Simulation summary

Ga2O3 (100) [C2/m]/ZnTe (100) [F-43m] interface / r²SCAN+rVV10 / work of separation W_sep 0.596 J/m^2 / shortest distance across the interface 2.03 angstrom / interfacial dipole energy -0.528 eV
interface of GaAs0.9375Sb0.0625 with Ge (substrate: GaAs(110)) / HSE06 with spin–orbit coupling (remark: this method failed a lab check: barrier for electrons) / conduction band offset ΔEc (positive if lower in GaAs0.9375Sb0.0625) 0.0279 eV